Task: estimate the HSE result for a germanium substitutional next to an interstitial carbon atom in Si (charge -1, spin 1/2, about Cs symmetry, nucleus: Si with 4 Si at 2.36 to 2.43 Å, 5.72 Å from the atom with the most spin) (remark: the isotropic part lacks core polarization).
Answer: ²⁹Si principal hyperfine coupling constant (smallest in magnitude) -68.0 MHz, intermediate-magnitude principal value of the ²⁹Si hyperfine tensor -68.4 MHz and ²⁹Si A-tensor eigenvalue of greatest magnitude -79.4 MHz